Calculated properties

Q: What does SevenNet-0 (machine-learned potential) give for NbWRu2Rh2 (Imm2, no. 44) (remark: without LO-TO splitting)?
A: The highest zone-center phonon is 335 cm-1.